Calculated properties

| formula | symmetry | functional | remark | formation energy [eV atom⁻¹] |
|---|---|---|---|---|
| Sn5SSe8Te | P3m1, No. 156 | rSCAN | doubtful: it includes the strain energy of another functional's geometry | -0.4 |
| Mn2VGa3 | P4/mmm, No. 123 | r2SCAN | - | -0.2 |
| Y2NiZn | P2_1/m, No. 11 | r2SCAN | - | -0.4 |
| LaCr2Si2 | I4/mmm, No. 139 | PBEsol | not the ground state | -0.3 |
| AgCoNi2 | Imm2 | r2SCAN | doubtful: it includes the strain energy of another functional's geometry | 0.3 |
| Hf7P3 | P6_3mc, No. 186 | PET-OMat-S (machine-learned potential) | - | -0.9 |
| Sc3Hf2N4 | R-3m, No. 166 | PBEsol | - | -1.8 |
| Co2GaGe | Fm-3m, No. 225 | HSE06 | doubtful: it includes the strain energy of another functional's geometry | -0.1 |
| C4H4I2CdN2 | C2/c, No. 15 | rVV10 | - | -0.2 |
| Ba2Zn7Ga | P-4m2, No. 115 | optPBE-vdW | - | -0.3 |
| BaSiN2 | I-42d, No. 122 | LAK | - | -1.2 |
| Ti6MoFe | I4/mmm, No. 139 | AM05 | doubtful: it includes the strain energy of another functional's geometry | -0.1 |